DFT results

Ti2Cr2GaS8 (Imm2) by PBEsol+DMFT => largest screened d-shell local moment in the paramagnetic phase 3.002 Bohr magnetons, highest instantaneous on-site magnetic moment of the d electrons 3.250 Bohr magnetons
TaNb2Al(110) slab (P4/mmm), thickness t = 7.2 Å by PBEsol+DMFT => largest screened d-shell local moment in the paramagnetic phase 0.199 Bohr magnetons, highest instantaneous on-site magnetic moment of the d electrons 1.795 Bohr magnetons, quasiparticle mass enhancement factor m*/m_b 1.095
Mg2CrCo3S8 (R-3m), Zn substituting for Co, 1 in 6 by PBEsol+DMFT (remark: not the ground state) => largest screened d-shell local moment in the paramagnetic phase 3.088 Bohr magnetons, highest instantaneous on-site magnetic moment of the d electrons 3.314 Bohr magnetons
manganese tungsten oxide (Cmcm), neutral native oxygen interstitial, supercell size: 36 atoms by PBEsol+DMFT (remark: not the ground state) => largest screened d-shell local moment in the paramagnetic phase 4.831 Bohr magnetons, highest instantaneous on-site magnetic moment of the d electrons 4.849 Bohr magnetons
Ta2WVS8 (P-6m2), bismuth substituting for sulfur (site 4 of 4), 1-in-24 replacement by PBEsol+DMFT => largest screened d-shell local moment in the paramagnetic phase 0.566 Bohr magnetons, highest instantaneous on-site magnetic moment of the d electrons 1.839 Bohr magnetons
HfZr3VN5 (I4mm), neutral zirconium vacancy (site 2 of 3), supercell size: 50 atoms by PBEsol+DMFT (remark: not the ground state) => largest screened d-shell local moment in the paramagnetic phase 2.418 Bohr magnetons, highest instantaneous on-site magnetic moment of the d electrons 2.697 Bohr magnetons
FeCo4Al5(110) slab (P4/mmm), thickness t = 6.0 Å by PBEsol+DMFT => largest screened d-shell local moment in the paramagnetic phase 1.583 Bohr magnetons, highest instantaneous on-site magnetic moment of the d electrons 2.150 Bohr magnetons, quasiparticle mass enhancement factor m*/m_b 3.055
SrCuCl4 (I4/mcm) by PBEsol+DMFT => largest screened d-shell local moment in the paramagnetic phase 0.805 Bohr magnetons, highest instantaneous on-site magnetic moment of the d electrons 0.904 Bohr magnetons